First-principles data

InRbS$_{2}$ (001) surface in C2/c, S-terminated, with Rb beneath, from the bulk band edges by r2SCAN+rVV10 -> ionization energy 5.7 eV
Gd3Sn7 in Cmmm, (001) surface, ending in Gd2Sn3 over GdSn4 by DFT (r2SCAN) -> work function 3.7 eV